Simulation summary

When orthorhombic barium monosilicide (BaSi) (#63) is calculated with PW91, the density of states within about 0.2 eV of the Fermi level is 0.333 states/eV per atom and the mean Fermi velocity is 3.269 10⁵ m/s.
We ran DFT-LDA on NbReSSe3 (P3m1) and found that its density of states within about 0.2 eV of the Fermi level is 0.766 states/eV per atom and its largest spin moment on one atom is 0.000 μB.
We ran DFT (PBEsol) on a freestanding sheet of ZrHfSe3Te (remark: doubtful) and found that its density of states within about 0.2 eV of the Fermi level is 0.136 states/eV per atom.
When orthorhombic AlSc3N4 (#47) is calculated with DFT (PBEsol), the bulk modulus is 220 GPa.
We ran DFT (PBEsol) on Ba2Zr2Ti3O12 (R-3) (+4.5% uniaxial strain along [11-20], other dimensions held) and found that its energy relative to the unstrained cell is 18.37 meV/atom and its uniaxial stress, positive in tension is 10.02 GPa.
When Au2CoSn (C2/m) (at 0.5 GPa) is calculated with DFT (PBEsol), the lattice constant a is 4.463 Å, the lattice constant b is 4.468 Å, the lattice constant c is 6.893 Å, the density is 13.81 g/cm³, the mean distance to the nearest neighbour is 2.741 Å and the mean distance from the Co site to its 8 nearest neighbours is 2.655 Å.
We ran SevenNet-l3i5 (machine-learned potential) on cubic Zn2NaKF6 (#225) (+3% [001] uniaxial strain, lateral dimensions fixed) and found that its energy relative to the unstrained cell is 4.441 meV/atom and its uniaxial stress, positive in tension is 3.285 GPa.
We ran r2SCAN meta-GGA on orthorhombic Mn2YGeC (#63) (AFM, alternating (100) planes) (remark: doubtful: it includes the strain energy of another functional's geometry) and found that its energy relative to the ferromagnetic start is 12.60 meV per Mn atom.